DFT results

At the r2SCAN level, orthorhombic RuYZn2 (space group Pnma) shows an avg. Bader charge (Y) of 1.63 e, an avg. Bader charge (Ru) of -1.22 e and an avg. Bader charge (Zn) of -0.20 e.

At the r2SCAN level, cubic Ga4Ru4Y3 (space group I-43m) shows an avg. Bader charge (Y) of 1.67 e, an avg. Bader charge (Ru) of -0.94 e and an avg. Bader charge (Ga) of -0.32 e.

At the r2SCAN+rVV10 level, EuRuB (space group P4/nmm) shows an avg. Bader charge (Eu) of 0.85 e, an avg. Bader charge (Ru) of -0.44 e and an avg. Bader charge (B) of -0.40 e.

At the r2SCAN level, BaYF5 (space group P4/mmm) shows an avg. Bader charge (Ba) of 1.73 e, an avg. Bader charge (Y) of 2.43 e and an avg. Bader charge (F) of -0.83 e.

According to r2SCAN+rVV10, triclinic C14H8N6S2 (space group P-1) has an avg. Bader charge (C) of 0.32 e, an avg. Bader charge (H) of 0.07 e, an avg. Bader charge (N) of -1.32 e and an avg. Bader charge (S) of 1.43 e.

At the r2SCAN+U level, orthorhombic FeLa3O7 (space group Cmcm) shows an avg. Bader charge (La) of 2.15 e, an avg. Bader charge (Fe) of 1.96 e and an avg. Bader charge (O) of -1.20 e.

According to r2SCAN+rVV10, monoclinic C10H10Br2Cl6N2Sn (space group P2_1/c) has an avg. Bader charge (N) of -1.34 e, an avg. Bader charge (H) of 0.22 e, an avg. Bader charge (Sn) of 2.15 e, an avg. Bader charge (C) of 0.21 e, an avg. Bader charge (Br) of 0.06 e and an avg. Bader charge (Cl) of -0.64 e.

At the r2SCAN+rVV10 level, cubic Na8Sb4Sn (space group Fd-3m) shows an avg. Bader charge (Na) of 0.81 e, an avg. Bader charge (Sn) of 0.13 e and an avg. Bader charge (Sb) of -1.65 e.

According to r2SCAN, Ra3Gd2MoO9 (space group P-3m1) has an avg. Bader charge (Ra) of 1.62 e, an avg. Bader charge (Gd) of 2.09 e, an avg. Bader charge (Mo) of 2.87 e and an avg. Bader charge (O) of -1.32 e.

According to r2SCAN+U, SrFeRhO6 (space group P312) has an avg. Bader charge (Sr) of 1.71 e, an avg. Bader charge (Fe) of 2.00 e, an avg. Bader charge (Rh) of 1.87 e and an avg. Bader charge (O) of -0.93 e.

At the r2SCAN level, orthorhombic Cu4NdP2 (space group Pnnm) shows an avg. Bader charge (Nd) of 1.61 e, an avg. Bader charge (Cu) of 0.12 e and an avg. Bader charge (P) of -1.04 e.

According to r2SCAN+rVV10, Pu3SeI7 (space group P3m1) has an avg. Bader charge (Pu) of 1.74 e, an avg. Bader charge (Se) of -1.08 e and an avg. Bader charge (I) of -0.59 e.